DFT results

DFT (r2SCAN) gives the (112) facet of W4VGe2Si (space group I4/mcm, #140) a surface energy of 2.18 J/m2.
r2SCAN+rVV10 gives GaInAg2Se2S2 (space group C2, #5) a formation energy of -0.54 eV/atom.
DFT (r2SCAN) gives ZnTi2Sb3 (space group R3m, #160) a volume of 24.0 Å³/atom.
DFT (r2SCAN) predicts that W2Sc2Ba3O12 (space group Pn-3m, #224) has a net magnetic moment of 0.00 μB/atom.
DFT (r2SCAN) predicts that double perovskite WCdBa2O6 has a formation energy of -2.65 eV/atom.
r2SCANh gives In14Ga13Sb2P27 (space group R3) a volume of 23.4 Å³/atom.
r2SCAN+rVV10 predicts that the (01-18) facet of PaTh3C4 (space group R-3m, #166) has a work function of 2.41 eV.
r2SCAN+D4 gives the (0001) facet of IrTe (space group P-3m1, #164) a work function of 4.11 eV.
DFT (r2SCAN) predicts that CuRbTe (space group P63/mmc, #194) has a shear modulus of 20 GPa and a Young's modulus of 50 GPa.
r2SCAN+rVV10 predicts that GeSi11C12 (space group P31m, #157) has a shear modulus of 198 GPa and a Young's modulus of 461 GPa.
r2SCAN+U+rVV10 gives Na2Mo3F20 (space group P-3) a density of 3.30 g/cm³ and an energy above competing phases of 23 meV/atom.
r2SCAN+rVV10 predicts that Ti4Tl2O9 (space group P-1, #2) has a formation energy of -2.87 eV/atom.